## Zr3NbIn2C2 (space group P3m1, #156)
PBEsol results
compression modulus: 134 GPa

## Pd7Cd (space group Fm-3m, #225)
PBEsol+DMFT results
largest paramagnetic-state d-shell local moment at long times: 0.092 Bohr magnetons
maximum short-time (τ = 0) d-shell moment: 0.688 Bohr magnetons
quasiparticle mass enhancement: 1.186

## K4AuCuAsP (space group Cm, #8)
HSE12 results
calculated direct gap E_g,dir: 2.057 eV

## Au2GaSe3 (space group Cc)
WC results
N(E) within ~0.4 eV of E_F: 0.403 states/eV per atom

## MnFe2Zn (space group P4/mmm)
HSE06 results
largest on-site spin moment: 4.100 Bohr magnetons

## TaPd (space group P4/nmm, #129), uniaxial [100] strain of +1%
LDA results
mean atomic volume: 15.7 Å3/atom

## Sn2SiSe3S (space group Cc, #9)
LDA results
conduction-band effective mass: 0.44 m₀

## BiTlF6 (space group Fm-3m, #225), uniaxial [001] strain of -1.2%
r²SCAN results
mean atomic volume: 21.4 Å3/atom

## TaNb2Ru8Co (space group Cm, #8)
MACE-MPA-0 (machine-learned potential) results
shear modulus (VRH average): 102.1 GPa
VRH Young's modulus: 270.5 GPa
ν_VRH: 0.325
v_L (polycrystal): 5.826 km s⁻¹
shear sound speed (polycrystalline): 2.967 km s⁻¹
Debye temperature from elastic wave velocities: 403.8 K

## TiNb2Mo9 (space group Immm, #71)
HSE06 results
mean atomic volume: 15.7 Å3/atom

## RbIBr6 (space group P-1, #2)
PBEsol results
conduction-band effective mass: 0.73 m₀

## BaSr2O3 (space group C2/m, #12)
HSE06 results
crystallographic density D_x: 5.413 g/cm3
nearest-neighbor distance averaged over all atoms: 2.595 angstrom
lattice constant a: 6.469 angstrom
lattice parameter b: 11.21 angstrom
lattice constant c: 6.470 angstrom
interaxial angle β in the conventional cell: 109.5 °

## chalcostibite CuSbS2
PBEsol results
calculated VBM–CBM gap: 0.62 eV
observed: band gap = 1.5 eV (approximate)

## Mn6GaGe (space group P4/mmm, #123), +2% biaxial strain parallel to (100)
TM results
magnetic moment: 0.41 μB per atom

## InSc2CSn (space group P4/mmm)
AM05 results
N(E) within ~0.2 eV of E_F: 0.414 states/eV per atom

## Ac2SeTeH2 (space group P-3m1)
SevenNet-l3i5 (machine-learned potential) results
remark: without LO-TO splitting
maximum zone-center phonon frequency (no LO-TO splitting): 884 cm^-1